Calculated properties

## Hf$_{2}$Ta$_{3}$MoC$_{6}$ (hafnium tantalum molybdenum carbide) in P$\bar{3}$m1, No. 164
PBEsol results
C$_{33}$: 549.5 GPa
C$_{44}$: 257.2 GPa
Poisson's ratio (Hill): 0.220
longitudinal wave speed c$_{L}$ in a polycrystal: 6.745 km s⁻¹
transverse sound velocity v$_{t}$ of the polycrystalline aggregate: 4.043 km s⁻¹
Debye temperature Θ$_{D}$ from the average sound velocity: 595.5 K